Computed values

Within DFT (PBEsol), ZnCo2S4 (I4_1/amd) is found to have a unit cell dimension a of 6.707 Å and a lattice constant c of 9.488 Å.
ordered Hf0.25Zr0.75SeS (C2) was studied in DFT (LDA), where its E_mix (ref. HfZr3S8 and HfZr3Se8, both C222) equals 17.14 meV/atom.
Within PBE+D3, a Sb-on-Si substitution in ordered Ge0.5Si0.5O2 (P-42_1m) (1/4 substitution) is found to have a computed max. energy gap near EF of 1.104 eV and a computed E_gap (HOMO-LUMO) of 0.000 eV.
Within DFT (LDA), Ga substituting for Sn in SnSi3 (Pmma) (12.5% Ga) is found to have an electronic density of states near the Fermi level (within about 0.4 eV) of 0.109 states/eV per atom.